* TlDyTe2 (R-3m), temperature: 300: hybrid DFT (HSE06) lattice part of the thermal conductivity parallel to c at 300 K (Boltzmann transport theory, HSE06 hybrid DFT) 0.62 W/m-K
* BiCdO$_{3}$ (R3, no. 146), temperature: 300: hybrid DFT (HSE06) lattice part of the thermal conductivity parallel to c at 300 K (Boltzmann transport theory, HSE06 hybrid DFT) 1.84 W/m-K
* Ba$_{2}$HfTiO$_{6}$ (Fm$\bar{3}$m, no. 225), temperature: 300: hybrid DFT (HSE06) lattice part of the thermal conductivity parallel to c at 300 K (Boltzmann transport theory, HSE06 hybrid DFT) 6.58 W/m-K
* Ag$_{2}$In$_{2}$TeS$_{3}$ (C2, no. 5), temperature: 300: hybrid DFT (HSE06) lattice part of the thermal conductivity parallel to c at 300 K (Boltzmann transport theory, HSE06 hybrid DFT) 1.34 W/m-K